DFT results

Q: What does r²SCAN+U give for LiU₃O₈ [#38]?
A: The formation enthalpy is -3.35 eV per atom.

Q: What does r²SCAN give for Np(P₂S₆)₂ [#88]?
A: The formation enthalpy is -0.56 eV per atom.

Q: What does r²SCAN+rVV10 give for GeSiSe₃ [#12]?
A: The formation enthalpy is -0.34 eV per atom.

Task: estimate the r²SCAN result for SmCoC2 [Cc].
Answer: formation enthalpy -0.36 eV per atom

Q: What does r²SCAN give for AgSeF₅ [#9]?
A: The formation enthalpy is -1.61 eV per atom.

Task: estimate the r²SCAN result for BaAl4O7 [Pmn21].
Answer: formation enthalpy -3.29 eV per atom

Q: What does r²SCAN+U give for Pr2NiO4 [I4/mmm]?
A: The formation enthalpy is -2.93 eV per atom.

Task: estimate the r²SCAN+U result for CoSnO₃ (cobalt metastannate) [#161].
Answer: formation enthalpy -1.66 eV per atom

Task: estimate the r²SCAN+rVV10 result for BaS (barium monosulfide) [#221].
Answer: formation enthalpy -2.29 eV per atom
Measurements on BaS (NaCl type, Fm-3m) find a formation enthalpy of -443.5 kJ/mol (298 K).

Q: What does r²SCAN+rVV10 give for InSbS₄ [#10]?
A: The formation enthalpy is -0.40 eV per atom.

Task: estimate the r²SCAN result for Ba₂CaWO₆ (barium calcium tungsten oxide) [#87].
Answer: formation enthalpy -3.07 eV per atom

Q: What does r²SCAN give for Zn2Ta2O7 [C2/m]?
A: The formation enthalpy is -2.48 eV per atom.

Q: What does r²SCAN give for Li5GaS4 [P21/m]?
A: The formation enthalpy is -1.37 eV per atom.

Task: estimate the r²SCAN result for MnP-type nickel monogermanide.
Answer: formation enthalpy -0.26 eV per atom

Task: estimate the r²SCAN+rVV10 result for CuAlBr4 [P-42c].
Answer: formation enthalpy -0.96 eV per atom

Task: estimate the r²SCAN result for TlAlF₄ (thallium tetrafluoroaluminate) [#15].
Answer: formation enthalpy -3.26 eV per atom